Calculated properties

formula & symmetry & system & method & remark & result \\
\hline
LaH2Cl & - & neutral H vacancy (6-fold site) in a sheet, 72-atom cell, from the pure elements & vdW-DF2 & doubtful: it includes the strain energy of another functional's geometry & E$_{form}$ 1.18 eV \\
Al1 Ta2 W1(110) & P4/mmm, #123 & slab thickness = 7.0 Å & GGA-PBEsol & - & density of states N(E) averaged over approximately E$_{F}$ ± 0.2 eV 0.718 states/eV per atom \\
C6 Cr3 Nb1 Ta2 & P3m1, #156 & silicon atom occupying a carbon lattice site (Si$_{\mathrm{C}}$) (site 5 of 6), 1 of 24 replaced & r²SCAN & doubtful & substitution energy E$_{sub}$ 1.89 eV \\
Sb1 Se3 Si1 & R$\bar{3}$, #148 & - & r2SCAN+D3(BJ)-ATM+SOC & - & volume per atom 26.6 Å³ per atom \\
La4Zn4AlIn3 & Pm & - & MACE-MPA-0 (machine-learned potential) & - & polycrystalline shear modulus in the Voigt-Reuss-Hill approximation 29.14 GPa; E$_{Hill}$ 73.99 GPa; maximum zone-centre vibrational frequency of the computational cell 247.2 1/cm; ΔE$_{mix}$ vs. C2/m LaZnAl and C2/m LaZnIn 2.056 meV per atom; Poisson's ratio (Hill) 0.270; longitudinal wave velocity of the polycrystalline aggregate 3.756 km/s \\
Al3 As8 B4 In1 & Cm, #8 & sulfur atom occupying an arsenic lattice site (S$_{\mathrm{As}}$) (site 6 of 8), 1 of 24 replaced & PET-MAD-S 1.6 (machine-learned potential) & - & substitution energy E$_{sub}$ 0.25 eV \\
Al5 Co1 Ir4(110) & P4/mmm, #123 & slab thickness = 8.4 Å & HSE & - & theoretical band-gap energy 0.00 eV \\
Pd3 Se1(100) & Cmcm, #63 & slab thickness = 11.5 Å & HISS & - & E$_{vac}$ − E$_{F}$ 4.38 eV \\
F13 K1 Sb4 & I$\bar{4}$, #82 & neutral antimony vacancy (V$_{\mathrm{Sb}}$), 36-atom simulation cell & r²SCAN & - & total magnetization of the cell 1 Bohr magnetons; maximum site-projected spin moment 0.174 Bohr magnetons \\
Pt2NiCu5 & R3m & - & EAM (force field) & - & lowest ω$_{opt}$(Γ) (< 0 if imaginary) 30.46 1/cm \\
Au2 Ge2 Sr3(001) & C2/m, #12 & slab thickness = 14.5 Å & optPBE-vdW & - & density of states N(E) averaged over approximately E$_{F}$ ± 0.2 eV 0.830 states/eV per atom \\
β-Cr$_{2}$N & - & - & M11-L & - & density of states N(E) averaged over approximately E$_{F}$ ± 0.4 eV 1.129 states/eV per atom \\